First-principles data

Calculations on CaAs$_{2}$Se$_{4}$ (P4/mmm) with r²SCAN yield a mass density of 4.44 g/cm³, a formation energy with respect to competing phases of 158 meV per atom, a cohesive energy of 3.17 eV atom⁻¹ and a N(E$_{F}$) of 0.05 per eV per atom.
Calculations on CaSeO$_{4}$ (C2/c) with r²SCAN yield a volume per atom of 11 Å3/atom.
Calculations on BeMnO$_{2}$ (P4$_{1}$2$_{1}$2) with r²SCAN+U yield a maximum on-site magnetic moment of 4.00 μB, a magnetisation μ$_{0M}$ of 0.00 T and a lowest energy among non-FM spin configurations, referenced to FM of -140 meV per magnetic atom.
With r²SCAN+U, we obtain for Fe3O2F5 (P21/c) a volume per atom of 12 Å3/atom.
Calculations on MnNb$_{2}$N$_{3}$ (P6$_{3}$/mmc) with r²SCAN yield an enthalpy of formation of -1.1 eV atom⁻¹.
Calculations on HgZn2Se2I2 (Fmm2) with r²SCAN yield a volume per atom of 31 Å3/atom.
Calculations on La$_{3}$Mn$_{2}$C$_{3}$ (I4/mmm) with r²SCAN yield a volume per atom of 20 Å3/atom.
With r²SCAN, we obtain for ilmenite-type LiAsO3 (R-3) a bulk modulus B$_{0}$ of 105 GPa.
Calculations on MnFeSe2 (I-42d) with HSE06 yield a theoretical minimum direct band gap of 2.97 eV, a mass density of 4.50 g/cm³ and a formation energy with respect to competing phases of -49 meV per atom.
Calculations on LaNdMn$_{2}$As$_{2}$Te$_{2}$ (P2$_{1}$/m) with r²SCAN+rVV10 yield an enthalpy of formation of -1.2 eV atom⁻¹.
With r²SCAN, we obtain for NbMoMn$_{4}$InSn (P4/mmm) an enthalpy of formation of 0.0 eV atom⁻¹.
Calculations on α-Bi$_{2}$O$_{3}$ with the RPA on two polymorphs yield a RPA correction to the energy relative to the starting structure of 0.0 meV per atom and an energy above the starting polymorph (RPA) of 0.0 meV per atom.
With HSEsol, we obtain for MnAs2O4 (P42/mbc) a magnetization M of 0.0 μB/atom.
Calculations on cubic BaSnO$_{3}$ (Pm$\bar{3}$m) with r²SCAN yield a magnetization M of 0.0 μB/atom.
With r²SCAN, we obtain for La$_{3}$Mn$_{2}$PN$_{4}$ (P4/mmm) a volume per atom of 16 Å3/atom.
Calculations on B$_{5}$C$_{2}$ (P2$_{1}$/c) with the RPA on formation and cohesion (on r²SCAN's orbitals) yield a random-phase-approximation (RPA) formation energy of -0.13 eV atom⁻¹ and an E$_{coh}$ (RPA) of 6.16 eV atom⁻¹.